H_i point defect near the interface of a-Al2O3 on a-InGa3Zn2O8, 5.5 Å from interface 2 in a-InGa3Zn2O8, bonded to 1 O for q = +1 and to 2 Ga for q = -1
functional: DFT-HSE06
remark: one site in one model; one charge is only metastable; the glass itself may hold the carrier; this method missed its lab check
(+1/-1) charge transition level above the a-InGa3Zn2O8 VBM: 3.62 eV
conduction band minimum of amorphous InGa3Zn2O8 minus the (+1/-1) charge transition level: -0.76 eV
(+1/-1) charge transition level above the a-Al2O3 VBM: 3.21 eV
conduction band minimum of amorphous Al2O3 minus the (+1/-1) charge transition level: 2.23 eV

V_Ga near the a-HfO2/a-InGa3Zn2O8 interface, 3.0 Å from interface 1 on the amorphous InGa3Zn2O8 side
functional: DFT-r2SCAN
remark: one site in one model; one charge is only metastable; the glass itself may hold the carrier; the defect moves or rebonds away from this site; includes a wider rearrangement of the stack; the same calculation in HSE06 missed its lab check
(+1/0) charge transition level above the a-InGa3Zn2O8 VBM: -0.26 eV